Computed values

Crystal  Theory  Remark  Migration barrier of the W self-interstitial [eV]
W self-diffusion in bulk W  GGA-PBEsol  the same calculation in r2SCAN missed its lab check; the path in the bulk is nearly flat, and its top is unsure  0.00